Task: estimate the HSE06 hybrid DFT result for Ru2Al3 in I4/mmm.
Answer: theoretical band-gap energy 0.00 eV

Task: estimate the HSE06 hybrid DFT result for orthorhombic Ba4SeSTe2 in Pmm2.
Answer: theoretical band-gap energy 2.37 eV